When trigonal As1 Ga1 Si1 Te1 (P3m1) is calculated with GAM, the calculated energy gap is 0.42 eV.
When a (110)-oriented tetragonal Mn-Ni-Al compound MnNi₂Al₃ surface (P4/mmm) (slab thickness = 4.0 Å) is calculated with hybrid DFT (HSE06), the calculated energy gap is 0.00 eV.